r2SCAN+rVV10 with HSE06 band edges predicts that an orthorhombic Si2CN4 (100)/cubic TiCoSb (110) junction has a valence offset (film less substrate) of -1.97 eV and a conduction offset (film less substrate) of 2.39 eV.